Calculated properties

substitutional Mg on the Nb site in amorphous Ni60Nb40 (mean over sites) was studied in DFT (r2SCAN) (remark: this method missed its lab check; a learned potential made the glass; only 2 sites gave a value; sites were chosen for an easy hop of the host's atom), where its activation energy of the vacancy hop relative to that of Nb itself (difference in barriers minus vacancy binding) equals -0.48 eV.
Within PBEsol on r2SCAN geometries, substitutional Y on the Nb site in amorphous Ni60Nb40 (mean over sites) (remark: the same calculation in r2SCAN missed its lab check; a learned potential made the glass; only 1 site gave a value; sites were chosen for an easy hop of the host's atom) is found to have an activation energy of the vacancy hop relative to that of Nb itself (difference in barriers minus vacancy binding) of -0.88 eV.
Within PBEsol on r2SCAN geometries, substitutional Bi on the Nb site in amorphous Ni60Nb40 (mean over sites) (remark: the same calculation in r2SCAN missed its lab check; a learned potential made the glass; only 1 site gave a value; sites were chosen for an easy hop of the host's atom) is found to have an activation energy of the vacancy hop relative to that of Nb itself (difference in barriers minus vacancy binding) of -0.57 eV.